DFT results

Compound  System  Functional  Si-Br distance (bond to the leaving group) [Å]  Si-O distance (new bond) [Å]  Angle between the new bond and the bond to the leaving group [degrees]
intermediate in the aqueous cleavage of the Si-Br bond of Si(SiH3)3-Br (a cluster model of silicon after a halogen's etch) by acid hydrolysis with H3O⁺  6 further explicit waters, etchant at 1 mol/L, associative path; at this point: adduct  B3LYP-D4/C-PCM  2.855  1.851  178